Calculations on carbon replacing oxygen next to tin replacing hafnium in monoclinic HfO2 [P2_1/c] (O site, CN = 3 (Hf), d_avg = 2.08 Å, M = 1 μB (q = +3), 0 μB (q = +2)) with HSE06 (remark: it has rearranged away from the named sites; one charge is never the lowest (negative U); such energies were too low in their lab check) yield a vertical emission energy for radiative capture of an electron by the defect in charge state +3 of 2.17 eV and an optical ionization energy (vertical) for electron detrapping from charge +2 of 4.77 eV. Calculations on the band of the symmetric N-H stretch of hydrogen-bonded NH2 bonded to Si (4 modes per cell) at the reacting site before the step N-H* + Hf(NMe2)4 → N-Hf(NMe2)3* + HNMe2 on β-phase Si3N4 (10-10) surface with areal densities of 4.5 NH2/nm² and 4.5 NH/nm² (simulation cell of 1.3 nm²) with PBEsol (remark: not checked against measurements; rough, from few k-points) yield an integrated IR absorption intensity per cell, summed over both in-plane polarisations of 1100 km/mol. With HSE06 ΔSCF on r2SCAN+rVV10 geometries, we obtain for a C atom (bonded to 3 H and C; one of 2 alike) of intact adsorbed AlMe2(OiPr) on clean (0001) surface of α-quartz SiO2, reconstructed into siloxane bridges (surface concentration Γ = 0.70 nm⁻²) (remark: its lab check passed, but had no case like this) a binding energy Eb of the carbon 1s level with respect to the vacuum level of the surface without adsorbates (calibrated to one measured line) of 290.59 eV. Calculations on a single W adatom on Ti(0001) under 1.5% of biaxial compression with PBEsol (remark: the same calculation in r2SCAN+rVV10 missed its lab check on metal adatoms; the program warned about an electronic state; functionals disagree on its spin) yield an adsorption energy relative to the free atom (negative = bound) of -6.915 eV. Calculations on (111)-oriented polar orthorhombic ZrO2 (space group Pca2_1) between short-circuited (0001)-oriented ruthenium electrodes (6 cation planes thick, hcp Ru strained to fit the film, abrupt single-domain model, polarization counted from cubic fluorite, with 1/2 O added and 1/2 H added for each outermost cation at its top interface, polarized toward the top interface) with PBEsol with a finer k-mesh on r2SCAN+rVV10 geometries (remark: the same calculation in HSE06 missed its lab check) yield a φBn at the interface where P points from the electrode into the film of 1.45 eV, an electron injection barrier at the electrode to which the polarization points of 1.99 eV, a p-type SBH (polarization away from the interface) of 2.38 eV and a hole barrier height for polarization directed toward the interface of 1.84 eV. With r2SCAN on HSE06 geometries, we obtain for Pd on Si's site in zinc-blende SiGe [F-43m] (an ordered alloy, charge +1, spin 1/2, about C3v symmetry, nucleus: Ge with 4 Si at 2.40 to 2.41 Å, 7.96 Å from the atom with the most spin, mean of 3 alike) (remark: sensitive to the k-mesh) a net spin within the atom's Voronoi cell of 0.012 electrons. With r2SCAN, we obtain for the recoil ejection of F from the surface of initially bare Al(110), then modified (added F: 8.9 per nm²) (kick along the outward normal to the F atom, which has 1 F-Al bond to the surface and is outermost, 0.90 nm² cell at 0 K) (remark: this method missed its lab check on differences between elements' cohesive energies) a frozen-geometry removal energy E_rem of neutral F of 7.12 eV. Calculations on an O atom (bonded to 3 Ga; 2.65 Å from the defect) at an O vacancy holding two H (charge +2; as one H on metal and a hydroxyl; the missing O was bonded to 3 Ga; nearest metals Ga at 1.8 Å, Ga at 1.9 Å, Ga at 2.3 Å, Ga at 3.0 Å and Ga at 3.7 Å) in a-Ga2O3 with r2SCAN (remark: such values missed their lab check; a learned potential made the glass) yield a ¹⁷O quadrupole coupling constant (C_Q) of 6.89 MHz and an EFG tensor asymmetry of 0.29. Calculations on the reaction Ru(cymene)(tmm)* → Ru(cyclo[C(C(CH3)2)CHCHC(CH3)CHCH])(tmm)* + H* on Ru(0001) precovered with 7.5 NH per nm² (1.59 nm² cell, cymene: p-cymene, tmm: trimethylenemethane) with rev-vdW-DF2 (remark: this method missed its lab check on clean surfaces' barriers; the layer has a lower arrangement that the search missed; any barrier to entering the layer is left out) yield a transition-state energy relative to the gas-phase reactant of 0.03 eV. With r2SCAN+rVV10, we obtain for the band of the O-H stretch of OH bonded to Hf and Si (one mode per cell) at the reacting site before the step O-H* + O-HfCl3* → (O)2HfCl2* + HCl (earlier: HfCl4 binds at O-H and loses Cl as HCl) on 2×1-reconstructed (100) face of silicon with each row consisting of identically oriented OH–Si–Si–H dimers (simulation cell of 1.2 nm²) a harmonic frequency of 3706 cm^-1, an anharmonic frequency (Morse estimate) of 3512 cm^-1 and a harmonic frequency ω of the deuterated analog (D for H) of 2697 cm^-1. With r2SCAN+rVV10, we obtain for a single Hf adatom on bare AlN(10-10) (remark: this method missed its lab check on metal adatoms; the adatom is metastable, as it's lower once it enters or rearranges the surface) an adsorption energy relative to the free atom (negative = bound) of -4.991 eV. With r2SCAN+rVV10, we obtain for the reaction La-O + HCl → La-Cl + H-O of one molecule with one La-O bond in amorphous La2O3 (at one 2.41 Å bond picked as typical, with the attacked La bonded to 6 O, and the leaving O to 4 La at angles of 95°, 98° and 110° to the bond, before the molecule comes) (remark: a learned potential made the glass) a net atomic charge on the attacked La (Bader) of 2.06 e and a partial charge (Bader) on the leaving O of -1.40 e.